Compound, Symmetry, Case, Method, Remark, Result
amorphous oxide with a metal composition of In:Ga:Zn = 1:4:1, -, "O atom (bonded to 2 Ga and 1 Zn; 3.57 Å from the defect) at an O vacancy (charge +2; the missing O was bonded to 1 In, 2 Ga and 1 Zn; nearest metals Ga at 1.9 Å, Zn at 2.2 Å, In at 2.3 Å, Ga at 2.4 Å and Ga at 3.5 Å)", HSE06 on r2SCAN geometries, such values missed their lab check; a learned potential made the glass; includes a lasting rearrangement of the glass, nuclear quadrupole coupling constant C_Q of ¹⁷O 4.06 MHz
adsorbate-free Cu(110), -, "Si atom (in ClH2Si; bonded to 2 H and Cl, and to 5 Cu of the surface) of the adsorbed product of the step SiH2Cl2 → SiH2Cl* + Cl*, coverage 0.93 per nm²", r2SCAN ΔSCF on r2SCAN+rVV10 geometries, "its lab check passed, but had no case like this; the product may have lower forms", "Si 2p3/2 BE (vs. EF, one-point calibration to experiment) 100.69 eV"
amorphous InGaZnO4, -, "reaction Ga-O + CH3OH → Ga-OCH3 + H-O of one molecule with one Ga-O bond, at one 1.91 Å bond picked for a low transition state, with the attacked Ga bonded to 5 O, and the leaving O to 2 Ga and 1 In at angles of 104° and 105° to the bond", transition-state theory on r2SCAN+rVV10, "not checked against measurements; a learned potential made the glass; other bonds change too; includes the molecule's move from another atom, where it may react more easily; rough, as the saddle's unstable mode wasn't resolved; no tunnelling or back reaction", base-10 logarithm of the ZPE-inclusive rate prefactor in s⁻¹ at 25 °C 14.0; base-10 logarithm of the ZPE-inclusive rate prefactor in s⁻¹ at 400 °C 13.3; base-10 logarithm of the ZPE-inclusive rate prefactor in s⁻¹ at 900 °C 13.1
C interstitial at the (114)[1-10] symmetric tilt GB in C11b WSi2, -, one solute atom per 0.82 nm², DFT (PBEsol), not checked against measurements, "effect of solute on work of separation, per solute atom, Rice-Wang (positive = cohesion-enhancing, negative = embrittling), without solute rearrangement to other surface sites -1.44 eV"
hexagonal La2O3, "P-3m1, No. 164", "N(O) defect, net spin 0 μB at charge +7 and 1 μB at charge +6, in a metastable form at charge +6", DFT (r2SCAN), "it has rearranged away from the named sites; one charge is never the lowest (negative U); an unsure charge correction; the carrier changes its orbital on the way; the host also self-traps holes; such barriers missed their lab check, and real ones can be far lower", "classical hole trapping barrier from configuration-coordinate potential energy curves, defect charge +6 before capture 1.13 eV; ΔEb for h⁺ capture (Marcus), initial charge state +6 0.90 eV"
β-Si3N4, P63/m, "Mg on Si's site next to P on Si's site, charge 0, spin 1/2, about C1 symmetry", hybrid DFT (HSE06), -, net unpaired spin on all magnesium atoms combined 0.00 electrons; net unpaired spin on all nitrogen atoms combined 0.99 electrons; net unpaired spin on all phosphorus atoms combined 0.00 electrons; net unpaired spin on all silicon atoms combined 0.01 electrons
F-terminated α-cristobalite SiO2(101) (4.9 F nm⁻²), -, "etch step (*O)2SiF2 + CF3(g) → (*O)SiF2(CF3) + *O• (CF3• breaking the Si-O back bond, from the Si side; once the site has reacted with 1 HF), 1.63 nm² cell", HSE06-D3(BJ)//r2SCAN+rVV10, this method missed its lab check on barriers; a lower path may exist; its electronic state is in doubt; semilocal DFT tends to lower or remove radicals' barriers, E_act (adsorbed reactants → TS) 2.78 eV; transition-state energy relative to the separated reactants 2.65 eV; back-reaction barrier 0.38 eV; overall energy barrier (largest rise from any state to a later one) 2.78 eV
gas-phase abstraction Ta((CH3)3CN)(N(CH3)2)3 + CH3 → Ta(CH3C(CH2)(CH3)N)(N(CH3)2)3 + CH4, -, -, transition-state theory with Eckart tunneling on PW6B95-D3(BJ)//ωB97X-D3(BJ), not checked against measurements, "log10 rate constant (cm3 molecule-1 s-1, 100 °C, high-P limit) -18.3; log10 rate constant (cm3 molecule-1 s-1, 200 °C, high-P limit) -17.3; log10 rate constant (cm3 molecule-1 s-1, 300 °C, high-P limit) -16.6; log10 rate constant (cm3 molecule-1 s-1, 400 °C, high-P limit) -16.0"
"Si(100)-(2×1) with 0.5 ML OH and 0.5 ML H (one of each on every dimer, OH all on one side of the row)", -, "loss peak (mostly the O-H stretch of OH bonded to Si) in the infrared difference spectrum (after less before, reacting groups only, field normal to the surface, 20 cm-1 line width) of the step O-H* + O-MoO2Cl* → (O)2MoO2* + HCl (earlier: MoO2Cl2 binds at O-H and loses Cl as HCl), 1.2 nm² cell", r2SCAN+rVV10, the product may have lower forms, harmonic frequency ω 3782 cm⁻¹
Ru65Ta35 with an amorphous structure, -, melt-quenched, DFT (PBEsol), a learned potential made the glass, DOS at the Fermi level 0.83 states/(eV atom)
"NbN(100), starting from the clean surface, with 2.6 N per nm² each exchanged for 3 Cl", -, 0.78 nm² cell, r2SCAN+rVV10, -, work function 5.95 eV; shift in work function (ΔΦ) caused by the surface modification 2.77 eV
reaction TiF4(g) + 3/2 (CH3)3CNH2(g) → TiN(s) + CH3C(CH2)CH3(g) + 1/2 CH3C(CH3)NH(g) + 1/6 CH3CHCH2(g) + 4 HF(g), -, -, r2SCAN+rVV10//rev-vdW-DF2, "this method missed its lab check, putting depositions too far uphill", "electronic energy of reaction 4.46 eV; ΔrG at 200 °C, pi = 1 bar for every gas 2.09 eV; ΔrG at 300 °C, pi = 1 bar for every gas 1.65 eV; ΔrG at 400 °C, pi = 1 bar for every gas 1.21 eV"
a-SiO2 with OH:Si = 1:6 (Si36O75H6 cell), -, "reaction Si-OH + CH3OH → Si-OCH3 + H2O of one molecule with one Si-OH bond, at one 1.61 Å bond picked as typical, with the attacked Si bonded to 4 O, and the leaving O to 1 H and 1 Si at an angle of 123° to the bond", r2SCAN+rVV10, "barely checked against measurements; the glass is a bond-switching model; other bonds change too; probably about 0.2 eV too low, to judge by coupled cluster on molecules; includes the molecule's move from another atom, where it may react more easily", activation barrier ΔE‡ referenced to the molecule's most stable precursor state at the bond 1.71 eV
B4 ZnO, -, "vanadium-on-Zn substitution, charge +1, spin 1, about C3v symmetry, nucleus: Zn with 4 O at 1.95 to 2.02 Å, 3.27 Å from the atom with the most spin, mean of 6 alike", hybrid DFT (HSE06), the isotropic part lacks core polarization, ⁶⁷Zn A-tensor principal value closest to zero 2.46 MHz; middle ⁶⁷Zn A-tensor principal value (ordered by magnitude) 2.49 MHz; ⁶⁷Zn HFC tensor eigenvalue of greatest magnitude 3.08 MHz
Si–Ge bond cleavage in SiH(GeH3)2-GeH3 (a cluster model of SiGe) by aqueous F⁻ in the presence of NH4⁺, -, "3 further explicit waters, etchant at 1 mol/L, its parts already together, associative path", ωB97M-V/SMD//B3LYP-D4, "this method missed its lab check; no saddle was found, so a constrained structure stands in for it; in ωB97M-V/SMD it lies below a neighboring minimum, so is no barrier from that side", Gibbs free energy of the first transition state (Si-F bond formation) relative to the separated reactants at 25 °C 54.7 kJ mol⁻¹
O interstitial near the amorphous Al2O3/amorphous InGaZn4O7 interface, -, "0.1 Å into the amorphous Al2O3 from interface 1, bonded to 2 O at charge +2, bonded to 2 Al + 3 Zn at charge -2", DFT (r2SCAN), one site in one model; includes a wider rearrangement of the stack; the defect moves or rebonds away from this site; not converged with the cell's size; the same calculation in HSE06 missed its lab check, "effective electron correlation energy, U_eff, of the defect in charge state -1 0.65 eV"
hydroxyl-terminated alpha-Al2O3(0001) with 5.1 terminal and 5.1 bridging OH groups per square nanometer, -, "B atom (in BCl2; bonded to 2 Cl, and to 2 O of the surface) of reacted BCl3 (split into BCl2 (on O) and Cl (on Al)), coverage 0.73 per nm²", HSE06 ΔSCF on r2SCAN+rVV10 geometries, not checked against measurements; other products may be lower, XPS chemical shift of B 1s vs. B bonded to 3 Cl in BCl3(g) -1.23 eV
amorphous In-Ga mixed oxide with a molar In-to-Ga ratio of 1:2, -, "O atom (bonded to 3 Ga at 1.84 to 1.92 Å), defect-free, quenched sample 3", HSE06 on r2SCAN geometries, such values missed their lab check; a learned potential made the glass, nuclear quadrupole coupling constant C_Q of ¹⁷O 7.19 MHz
gaseous Mo(acac)2, -, name: bis(acetylacetonato)molybdenum, G0W0@ωB97X-D3(BJ)//ωB97X-D3(BJ), not checked against measurements, "binding energy of occupied level 31, counted from the highest, with levels of like energy grouped 31.2 eV"
surface reaction MoOF4_ads → MoOF3_ads + F_ads on Mo(110) with 10.7 × 10¹⁴ cm⁻² of preadsorbed CO, -, 1.12 nm² cell, harmonic transition-state theory on rev-vdW-DF2, "this method missed its lab check on clean surfaces' barriers; a ligand has nearly left the adsorbed molecule; may be too fast, as any rise to the separated fragments isn't counted", log10 k_fwd (s⁻¹) at 200 °C 8.7; log10 k_fwd (s⁻¹) at 300 °C 9.4; log10 k_fwd (s⁻¹) at 400 °C 9.9
amorphous oxide with a metal composition of In:Ga:Zn = 5:1:6, -, "Zn atom (bonded to 3 O; to 4 O without the defect; 1.66 Å from the defect) at an O vacancy (charge 0; the missing O was bonded to 1 In, 1 Ga and 2 Zn; nearest metals Ga at 1.4 Å, Zn at 1.6 Å, Zn at 1.7 Å, In at 2.7 Å and Zn at 3.3 Å)", DFT (r2SCAN), not checked against measurements; a learned potential made the glass; with the core hole its sign may differ, "initial-state Zn 1s core-level shift (CLS) from the mean Zn binding energy in the defect-free film 0.89 eV; Zn 1s binding energy shift in the initial-state approximation, relative to the same atom without the defect 1.01 eV"
an extra O atom in amorphous W2N, -, mean over cells, r2SCAN on a learned potential's geometries, "a learned potential made the glass; too high, as those sites weren't relaxed in DFT", median of the other sites' energies referenced to the most stable site 2.57 eV
zinc-blende BP, F-43m, "H on P's site, charge -1, 1 unpaired electron, H relaxed off the site, no free-carrier scattering, 1e20 defects/cm³", HSE06 (partly with r2SCAN force constants) + T-matrix and Boltzmann transport, "the same calculation in r2SCAN missed its lab check on dopants that give free carriers; leaves out scattering by the defect's spin or reorientation; from a small supercell, whose images affect the defect strongly", lattice contribution to the thermal conductivity at 200 K 257 W/m·K; lattice contribution to the thermal conductivity at 400 K 130 W/m·K; lattice contribution to the thermal conductivity at 600 K 95.7 W/m·K
a-Al2O3 on a-In3GaZn2O8, -, In atom (bonded to 4 O at 2.09 to 2.15 Å and 1 F at 2.24 Å; bonded to the added F; 0.7 Å into the amorphous Al2O3 from the interface) at an O vacancy with added F (charge +1; 1.2 Å into the amorphous In3GaZn2O8 from the interface) in a stack, r2SCAN ΔSCF on HSE06 geometries, atoms' shifts narrowly missed their lab check; one small model of the interface; includes this model's interface dipole, core-level shift (CLS) of In 3d from its mean binding energy inside the pristine (defect-free) amorphous In3GaZn2O8 1.12 eV